First-principles data

Q: What does r²SCAN give for Li2MgVH6 (space group No. 146)?
A: The volume is 9 Å³ per atom.

Q: What does HSE06 give for CuBe2AlSe4 (space group No. 82)?
A: The formation energy is -0.9 eV per atom.